DFT results

a-Al0.7Zr0.3O1.65/gallium nitride interface | r2SCAN with hybrid band edges (remark: a learned potential made the glass) | hole injection barrier 1.46 eV
a-B2Si2O7/gallium nitride interface | r2SCAN with hybrid band edges (remark: a learned potential made the glass) | hole injection barrier 3.14 eV
a-Al0.7Pr0.3O1.5/gallium nitride interface | r2SCAN with hybrid band edges (remark: a learned potential made the glass; 4f levels left out) | hole injection barrier 1.03 eV
monolayer Bi2Se3 on PdTe2 | r2SCAN+rVV10 with HSE06 band edges (remark: this method failed a lab check: a barrier's change between two contacts, against spectra) | p-type Schottky barrier 1.49 eV
a-HfO2 with a Sr3Au metal gate | r2SCAN with HSE06 band edges (remark: a learned potential made the glass; doubtful) | p-type Schottky barrier 4.61 eV
a-HfSiO4 with an Al3Hf metal gate | r2SCAN with HSE06 band edges (remark: a learned potential made the glass; doubtful) | p-type Schottky barrier 4.88 eV
a-Al2O3 with a Zr3Pt metal gate | r2SCAN with HSE06 band edges (remark: a learned potential made the glass; doubtful) | p-type Schottky barrier 4.59 eV
a-HfO2 with a Nb3Si metal gate | r2SCAN with HSE06 band edges (remark: a learned potential made the glass; doubtful) | p-type Schottky barrier 4.09 eV
Cmcm TiSi2(010) on R-3m Bi2Se3(0001) | r2SCAN+rVV10 with HSE06 band edges (remark: this method failed a lab check: a barrier's change between two metals on one substrate) | p-type Schottky barrier 1.31 eV
a-GaScO3/4H-SiC interface | r2SCAN with hybrid band edges (remark: a learned potential made the glass) | hole injection barrier 2.14 eV
a-Al2O3 with a FeHf metal gate | r2SCAN with HSE06 band edges (remark: a learned potential made the glass; doubtful) | p-type Schottky barrier 4.66 eV
a-Al2O3 with a Co3Rh metal gate | r2SCAN with HSE06 band edges (remark: a learned potential made the glass; doubtful) | p-type Schottky barrier 3.77 eV
a-SiO2 with an AuCr metal gate | r2SCAN with HSE06 band edges (remark: a learned potential made the glass; doubtful) | p-type Schottky barrier 4.91 eV
a-P0.7In0.3O2.2/gallium nitride interface | r2SCAN with hybrid band edges (remark: a learned potential made the glass) | hole injection barrier 1.93 eV
a-SiO2 with a NbRu metal gate | r2SCAN with HSE06 band edges (remark: a learned potential made the glass; doubtful) | p-type Schottky barrier 5.12 eV
a-SiO2 with a MgMo metal gate | r2SCAN with HSE06 band edges (remark: a learned potential made the glass; doubtful) | p-type Schottky barrier 5.82 eV
a-LaScO3/4H-SiC interface | r2SCAN with hybrid band edges (remark: a learned potential made the glass) | hole injection barrier 2.29 eV
a-HfO2 with a LuW metal gate | r2SCAN with HSE06 band edges (remark: a learned potential made the glass; doubtful) | p-type Schottky barrier 4.62 eV
a-ZrO2 with a La3Sb metal gate | r2SCAN with HSE06 band edges (remark: a learned potential made the glass; doubtful) | p-type Schottky barrier 4.39 eV
Co3Ba on amorphous Al2O3 | r2SCAN with HSE06 band edges (remark: a learned potential made the glass; doubtful) | p-type Schottky barrier 5.13 eV
amorphous Sc0.6B0.4O1.5 on 4H-SiC | r2SCAN with hybrid band edges (remark: a learned potential made the glass) | hole injection barrier 2.58 eV
a-ZrO2 with an YZr metal gate | r2SCAN with HSE06 band edges (remark: a learned potential made the glass; doubtful) | p-type Schottky barrier 4.35 eV
tetragonal V8N(110)/orthorhombic palladium diselenide (001) | r2SCAN+rVV10 with HSE06 band edges (remark: this method failed a lab check: a barrier's change between two metals on one substrate) | p-type Schottky barrier 0.326 eV
a-Al0.7B0.3O0.6N0.6/gallium nitride interface | r2SCAN with hybrid band edges (remark: a learned potential made the glass) | hole injection barrier -0.180 eV